compound, case, method, remark, QCC C_Q for In-115 [MHz], EFG tensor asymmetry
amorphous InGaZnO4 of low density (5.24 g/cm³), "In atom (bonded to 5 O; 2.64 Å from the defect) at interstitial H (charge -1; as a hydroxyl; nearest metals In at 2.6 Å, In at 2.6 Å, Ga at 2.7 Å, Ga at 2.8 Å and In at 2.8 Å)", r2SCAN, "such values missed their lab check, which had only other elements; a learned potential made the glass; metals trap two of the electrons, and in HSE06 such forms are almost never as stable as charge +1", 247, 0.33